Calculated properties

[r²SCAN+rVV10] triclinic Rb2SrB3CN2 in P1, no. 1: volume = 26 Å³ per atom
[r²SCAN+rVV10] orthorhombic TlO(OH) in Pmn2_1, no. 31, (120) face: ionisation energy = 6.4 eV
[r2SCAN meta-GGA] triclinic Li25Zr12CN23 in P1, no. 1: bulk modulus B = 140 GPa
[r2SCAN meta-GGA] monoclinic Pt10As3Te17 in Cm, no. 8: E_f = -0.4 eV atom⁻¹
[r²SCAN+rVV10] triclinic BaSi7P10 in P1, no. 1, (011) face (remark: may be polar): surface energy = 1.0 J/m^2
[HSE06 hybrid DFT] orthorhombic Cs3ScAs2 in Ibam, no. 72: calculated direct band gap = 1.16 eV, calculated energy gap including spin-orbit interaction = 1.16 eV
[r2SCAN meta-GGA] tetragonal LiNi4Co4Ga3O16 in P-4m2, no. 115: ρ_calc = 5.90 g cm⁻³, decomposition energy (negative if stable) = 22 meV/atom, E_coh = 4.86 eV atom⁻¹, N(E_F) = 0.19 per eV per atom
[HSE06 hybrid DFT] tetragonal In2AlAs3 in I-4m2, no. 119: calculated direct band gap = 1.13 eV
[r2SCAN meta-GGA] monoclinic Rb2In3Re5O20 in C2/c, no. 15: shear modulus of elasticity = 7 GPa, Young's modulus = 18 GPa
[r²SCAN+rVV10] monoclinic Ba2PbMoO6 in P2_1/c, no. 14: net magnetization = 0.0 μB/atom
[r2SCAN meta-GGA] orthorhombic CdCoO3 in Pnma, no. 62, (112) face (remark: may be polar): surface energy = 0.9 J/m^2
[r2SCAN meta-GGA] orthorhombic ScTaGe in Pnma, no. 62, (001) face: work function φ = 3.6 eV